full-Heusler AlMn$_2$V, (110) slab, 8.1 Å thick layer / PBEsol (remark: doubtful) / density of states within about 0.2 eV of the Fermi level: 0.918 states/eV per atom / spin polarisation near the Fermi level: -36.19 % / largest spin moment on one atom: 2.414 μB